The reaction O-GaMe2* + H2O → O-GaMe(OH)* + CH4 (co-reactant's ligand exchange; following O-H* + GaMe3 → O-GaMe2* + CH4; the grafted Ga is bonded to two O of the surface) on non-crystalline InGaZnO4 with 6.9 surface OH per nm² (1.16 nm² supercell) was studied in rev-vdW-DF2//r2SCAN+rVV10 (remark: r2SCAN+rVV10 missed its lab check on barriers; a lower path may exist; one patch of a glass that a learned potential made; other bonds change too; the barrier may be largely the molecule's release from another site), where its activation energy from the adsorbed state equals 1.39 eV, its apparent barrier referenced to separated reactants equals 0.54 eV and its Ea,rev (from adsorbed products) equals 1.42 eV.